Within r2SCAN meta-GGA, the point defect Hf$_{\mathrm{Nb}}$ (site 1 of 2) in NbRh (space group No. 10) (1 in every 12 substituted) (remark: doubtful: the cells may differ in a second way, such as a distortion that only some of them made, so their differences needn't come from the stated change) is found to have a density of states within about 0.4 eV of the Fermi energy of 0.785 states/eV per atom. Within DFT (PBEsol), the neutral point defect V$_{\mathrm{W}}$ in Ti$_{2}$WSi$_{2}$ (space group No. 127) (30 atoms/cell) is found to have a density of states within about 0.4 eV of the Fermi energy of 0.511 states/eV per atom. ScPdNi$_{4}$ (space group No. 216) was studied in MS2, where its density of states within about 0.4 eV of the Fermi energy equals 1.067 states/eV per atom. Within LDA (VWN), CoPd$_{2}$Pt$_{2}$Ni$_{4}$ (space group No. 44) is found to have a density of states within about 0.4 eV of the Fermi energy of 1.478 states/eV per atom, a spin polarization around the Fermi energy of -53.25 % and a largest on-site spin moment of 1.923 Bohr magnetons.